Formula & System & Method & Remark & Result \\
\hline
an O vacancy with added N near the interface of amorphous HfO2 on monolayer WSe2 & 2.0 Å into the amorphous HfO2 from interface 1 & HSE06+D3(BJ) & one site in one model; not checked against measurements & nitrogen binding energy (positive when bound, relative to the free atom) for a charge-conserving reaction at q = 0 6.42 eV \\
gas-phase reaction TiCl4 + Si(CH3)(OSiH3)3 → Ti(CH3)Cl3 + SiCl(OSiH3)3 & second reactant: a molecular model of a methyl; surface modeled: a low-k organosilicate & ωB97M-V//ωB97X-D3(BJ) & not checked against measurements & ΔHr(T = 298 K) 56.6 kJ mol⁻¹; free enthalpy of reaction ΔrG at 100 °C and 1 bar 41.9 kJ mol⁻¹; free enthalpy of reaction ΔrG at 200 °C and 1 bar 38.6 kJ mol⁻¹; free enthalpy of reaction ΔrG at 300 °C and 1 bar 35.3 kJ mol⁻¹; free enthalpy of reaction ΔrG at 400 °C and 1 bar 32.1 kJ mol⁻¹ \\